DFT results

PBEsol gives Y-site In (InY) in tetragonal yttrium tetraboride (P4/mbm) (1 in 8) (remark: doubtful: the result may have an error that comes from the set-up or the analysis) a mean distance from the doped site to its 18 nearest neighbours of 2.908 Å.